Computed values

Task: estimate the HSE06 at r2SCAN's lattice result for interstitial hydrogen in cadmium telluride (charge -1, C2v symmetry).
Answer: ⟨d(H–Cd)⟩ (defect H, 2 neighbors, 64-site cell, 1 k-point) 1.959 Å

Task: estimate the r²SCAN result for interstitial helium diffusion in iridium (Fm-3m, no. 225) (remark: not checked against measurements).
Answer: classical energy barrier to three-dimensional migration (no ZPE) 0.17 eV and zero-point-corrected energy barrier to three-dimensional migration 0.15 eV

Q: What does r²SCAN give for an O atom (bonded to 2 In and 2 Ga; 3.08 Å from the defect) at interstitial H (charge +1; as a hydroxyl; nearest metals Zn at 2.2 Å, In at 2.6 Å, Ga at 2.7 Å, In at 2.8 Å and Ga at 2.9 Å) in glassy InGaZnO4 (remark: not checked against measurements; a learned potential made the glass; without the cell's charged background, about 0.2 eV higher per unit of positive charge; with the core hole its sign may differ)?
A: The initial-state O 1s core-level binding energy shift relative to the O average in the defect-free film is -0.02 eV and the initial-state O 1s core-level shift (CLS) from the same atom's binding energy in the pristine structure is 0.08 eV.

Task: estimate the RPBE result for a single Ru adatom on Co(0001) with Zr in a quarter of its top layer (remark: the added element's arrangement is assumed).
Answer: closest Co separation at the diffusion saddle point (lowest-barrier hop) 2.25 Å, hTS of the easiest hop (zero at the clean surface's outermost atom) 1.29 Å, net atomic charge from Bader analysis at the saddle of the easiest hop -0.63 e and abs(ms) of the adatom from Hirshfeld partitioning, saddle point of the lowest-barrier hop 1.35 μB

Q: What does PBEsol give for the Ru adatom on pseudomorphic 2 ML Pd/Mo(110) (remark: not checked against measurements; the adatom is metastable, as it's lower once it enters or rearranges the surface; the adatom is partly embedded, or the surface buckles under it; probably depends on the cell's size; the added element's arrangement is assumed)?
A: The minimum activation energy for surface diffusion by hopping is 0.820 eV and the adatom–substrate atom exchange barrier is 0.491 eV.

Task: estimate the r2SCAN+rVV10 result for a Pca2_1 ZrO2 (011) slab in vacuum (6 cation layers) (polar axis c, with 1 × (F⁻ added on the positive face and O replaced by F on the negative face) per 38 Å² cell) (remark: not checked against measurements).
Answer: surface energy γ (mean of both faces, relative to the crystal and free HF and H2O at 0 K) 1.12 J/m^2, energy above the monoclinic bulk (space group P21/c), with HF and H2O referenced to the free molecules at 0 K 477.3 meV per cation, bulk energy difference ΔE, parent phase minus monoclinic (P21/c) phase 34.8 meV per cation and vacuum-level shift on going from the negatively to the positively polarised face 1.86 eV

Task: estimate the harmonic transition-state theory on r2SCAN+rVV10//rev-vdW-DF2 result for the reaction SiI* → I* + Si* on Si-terminated NiSi2(111) (remark: the same calculation in rev-vdW-DF2 missed its lab check on barriers; the saddle is mainly another motion than the bond's breaking).
Answer: log10(k1/s⁻¹), forward step, T = 200 °C 7.6, log10(k1/s⁻¹), forward step, T = 300 °C 8.5, log10(k1/s⁻¹), forward step, T = 400 °C 9.1 and log10 of the reverse rate coefficient in s⁻¹ per surface site at 300 °C, for unit coverages of the reacting species 4.9

Task: estimate the ωB97M-V//r2SCAN+rVV10 result for the ligand transfer O* + COF2 → O-COF* + F*, which hands F to a top Hf atom (originally bonded to 5 O) on bare amorphous HfO2 surface (1.19 nm² cell) (remark: not checked against measurements; one patch of a glass that a learned potential made).
Answer: ΔE_ads before reaction (negative if bound) -2.25 eV, ΔE_rxn (separated reactants → product) -3.31 eV and ΔE (separated reactants → product, best site) -3.45 eV

Q: What does HSE06 give for interstitial zirconium in sapphire (aluminum oxide) (in the lowest form on its migration path) (remark: a rival form or path lies close; not checked against measurements)?
A: The relaxation volume in charge state +2 with the Fermi level at the valence band maximum is 28.3 Å3 and the relaxation volume in charge state +2 with the Fermi level at the conduction band minimum is 44.7 Å3.

Task: estimate the PBE0-D3(BJ)//ωB97X-D3(BJ) result for gas-phase negative ion formation via e⁻ + WH2F2 → WHF2 + H⁻ (remark: not checked against measurements; a ground state's spin is unsure).
Answer: thermochemical threshold at 0 K 2.29 eV

Q: What does ωB97M-V//r2SCAN+rVV10 give for H2O2/β-Ga2O3(010) (clean surface) (coverage 0.73 per nm², intact) (remark: the surface is metastable, as it has a lower form; at best metastable, as a reacted form is lower in r2SCAN+rVV10)?
A: The adsorption energy E_ads (negative = exothermic) is -2.27 eV.

Q: What does HSE06-D3//r2SCAN+rVV10 give for SiH2Cl2 adsorbate on a clean wurtzite ZnO(10-10) slab (coverage 0.75 per nm², intact) (remark: not checked against measurements; partly dissociated, with a bond stretched by over 18%; a bond of the surface opens)?
A: The adsorption energy E_ads (negative = exothermic) is -2.89 eV.

Task: estimate the PBE0-D3(BJ)//ωB97X-D3(BJ) result for the gas-phase dissociative electron attachment e⁻ + SiMe3(tBu) → SiMe3⁻ + tBu (remark: not checked against measurements).
Answer: thermochemical threshold at 0 K 2.56 eV

Q: What does HSE06 on r2SCAN geometries give for the I2 stacking fault on (0001) in a random wurtzite Ga0.75In0.25N alloy (without segregation) (remark: the same calculation in r2SCAN missed its lab check)?
A: The fault energy per unit area is 75.6 mJ/m².

Q: What does PBE0-D3(BJ)/SMD//B3LYP-D4 with 12 explicit outer waters give for the ionization of [HfCl(OH)3(H2O)2] in water to its conjugate base [HfCl(OH)4(H2O)]⁻ and H⁺ (remark: the same calculation in ωB97M-V/SMD missed its lab check; the method's mean absolute error on like measurements is 2.2 log units)?
A: The pK_a at 25 °C is 4.4.

Q: What does PBEsol give for Sc3NiSi3 (C2/m, no. 12) (r2SCAN structure, axes b < a < c)?
A: The ⟨vF⟩ is 2.83 ×10⁵ m/s.

Q: What does PBEsol on rescaled r2SCAN geometries give for an isolated [111] nanowire with a diameter of 0.75 nm, made of PtAl (P213, no. 198) (26 atoms per repeat, as Al13Pt13) (remark: partly reconstructed from the ideal cut)?
A: The density of states at the Fermi level is 0.393 states/(eV atom).

Q: What does rev-vdW-DF2 give for outward diffusion of N at the Ru(10-10) surface (1.4 N atoms/nm², from its most stable site up to 2.15 Å deep to that on the surface)?
A: The overall electronic energy barrier (w/o ZPVE) is 0.00 eV, the ΔE_ZPE (transition state minus initial state) is -0.01 eV and the pre-exponential factor at 300 °C is 5.5e+12 s⁻¹.

Q: What does PBE0-D3(BJ) give for gaseous Fe(C6H6)(chd) (chd: 1,3-cyclohexadiene)?
A: The molecular dipole moment is 1.71 D, the energy of the highest-lying occupied molecular orbital is -5.31 eV, the calculated HOMO/LUMO gap, ΔEH-L is 5.04 eV, the E_ZPE is 599.8 kJ/mol, the standard molar entropy S°_m(298 K) is 417 J/(mol K) and the harmonic frequency of the mode with the highest IR intensity is 3016 1/cm.

Task: estimate the transition-state theory on rev-vdW-DF2//r2SCAN+rVV10 result for the reaction PhNMe2 → C8H10N* + H* (by C-H scission, with the H going to the surface's N; PhNMe2 = N,N-dimethylaniline) on clean (100) surface of TiN (1.16 nm² cell, gas at 10 Pa) (remark: this method missed its lab check on sticking probabilities; with estimated vibrations).
Answer: lg(k/s⁻¹) for the reaction starting from the adsorbed state, 250 °C 0.4

Q: What does r2SCAN+rVV10 give for Mg-doped tetragonal (P42/nmc) HfO2 with Mg on 3.12% of cation sites and compensating vacancies on 1.56% of O sites (clamped to the polar phase's (001) plane at -1% biaxial strain, in its own lowest orientation, one quasi-random Hf31MgO63 cell) (remark: the tetragonal cell is distorted, and is tetragonal only on average)?
A: The effective CN of Mg is 4.9, the average bond distance of Mg to its bonded neighbors is 2.072 Å, the effective CN of Hf is 6.6, the average bond distance of Hf to its bonded neighbors is 2.125 Å, the effective CN of O is 3.4 and the average bond distance of O to its bonded neighbors is 2.127 Å.

Task: estimate the r2SCAN+rVV10 result for Pca2₁ ZrO2 with 12.5% Sc on cation sites, compensated by vacancies on 3.12% of O sites (stress-free, one quasi-random Zr28Sc4O62 cell) (remark: not checked against measurements; the polar phase is strongly distorted).
Answer: lattice constant a 5.232 Å, cell length b 5.064 Å and lattice parameter c 5.102 Å

Task: estimate the PBE0-D3(BJ)//ωB97X-D3(BJ) result for gaseous LiF (name: lithium fluoride) (remark: this method's mean absolute error is over its lab check's limit).
Answer: adiabatic EA 0.47 eV

Q: What does HSE06-D3(BJ)//r2SCAN+rVV10 give for the reaction O-H* + (O)2WF4* → (O)3WF3* + HF (later ligand exchange; following O-H* + WF6 → O-WF5* + HF and then O-H* + O-WF5* → (O)2WF4* + HF; the grafted W is bonded to two O of the surface) on amorphous SiO2 with 4.1 OH per nm² (1.45 nm² cell) (remark: not checked against measurements; includes a rearrangement after desorption; may be largely strain; one patch of a glass that a learned potential made)?
A: The ΔE_des of the gaseous product is -0.96 eV.

Task: estimate the HSE06 on r2SCAN geometries result for a Zn atom (bonded to 4 O; 3.23 Å from the defect) at an O vacancy holding one H (charge +1; as H on metal; the missing O was bonded to 3 Ga; nearest metals Ga at 1.7 Å, Ga at 2.7 Å, Zn at 3.2 Å, Ga at 3.3 Å and Zn at 3.5 Å) in amorphous indium gallium zinc oxide with an atomic ratio of In:Ga:Zn = 1:2:1 (remark: such values missed their lab check; a learned potential made the glass).
Answer: C_Q(⁶⁷Zn) 25.6 MHz

Q: What does PBEsol give for S substituting for Ni at the coincidence interface of NiAl(110) with bcc Ta(110) (one solute atom per 0.70 nm², matched at 2:3 surface cells, rotated by 0°, Ta strained by 0.1% and 0.1%) (remark: the same calculation in r2SCAN missed its lab check; an idealized interface, with no sites tried inside the Ta; the conductor would break within itself first)?
A: The Rice-Wang ΔW_sep per solute, solute retained on the cleaved NiAl surface (< 0 embrittling) is -0.72 eV.

Task: estimate the optB88-vdW//rev-vdW-DF2 result for Si2H6* → 2 SiH3* on Si-terminated CoSi2(111) (remark: the same calculation in rev-vdW-DF2 missed its lab check; an adsorbed state has a lower form, perhaps behind a barrier).
Answer: energy barrier for the surface reaction from the adsorbed initial state 0.87 eV

Q: What does DD-PBE0 give for H_i in a-In-Ga-Zn-O (In:Ga:Zn = 5:1:3) (168-atom sample no. 6) (remark: a learned potential made the glass; not checked against measurements)?
A: The depth of the (+1/-1) level below the conduction band edge with each charge state at its most stable site and only the hydride counted at -1 is -0.94 eV and the (+1/-1) charge transition level below the conduction band minimum, between the most stable site of each charge state is -0.60 eV.

Q: What does PBEsol ΔSCF on r2SCAN+rVV10 geometries give for a C atom (in C3H5O2; bonded to 2 O and C) of reacted EtCOOH (split into C3H5O2 (on Ta) and H (on Ta)) on clean c-TaN(100) with a distorted structure (coverage 0.65 per nm²) (remark: not checked against measurements; the thin slab distorts; the surface is metastable, as it has a lower form; the slab is probably too thin, so it may be 0.4 eV off; other products may be lower)?
A: The ΔEB(C 1s) relative to C bonded to 2 O and C in C2H5COOH(g), after adding the adsorbate-free surface's work function Φ is -3.84 eV.

Task: estimate the r²SCAN result for the Σ41 (443)[1-10] symmetric tilt grain boundary in fcc Cu (remark: this method missed its lab check; a lower structure may exist; may depend on the cell's size).
Answer: GBE 0.629 J/m^2 and excess volume per area, ΔV/A 0.28 Å

Q: What does HSE06 on r2SCAN geometries give for sp²-bonded amorphous BN with a single Cu interstitial (Fermi level at mid-gap) (remark: not checked against measurements; the glass is a bond-switching model; the guest binds to a flaw of the glass in some cells)?
A: The lowest-energy charge state is 1 e.

Task: estimate the r²SCAN result for an O atom (bonded to 1 In, 1 Ga and 1 Zn; to 2 In, 1 Ga and 1 Zn without the defect; 1.56 Å from the defect) at interstitial H (charge +1; as a hydroxyl; nearest metals Zn at 2.4 Å, In at 2.6 Å, In at 2.7 Å, Zn at 2.8 Å and Ga at 2.9 Å) in amorphous indium gallium zinc oxide with an atomic ratio of In:Ga:Zn = 2:2:1 (remark: not checked against measurements; a learned potential made the glass; without the cell's charged background, about 0.2 eV higher per unit of positive charge; with the core hole its sign may differ).
Answer: initial-state O 1s core-level binding energy shift relative to the O average in the defect-free film 0.13 eV and initial-state O 1s core-level shift (CLS) from the same atom's binding energy in the pristine structure -0.32 eV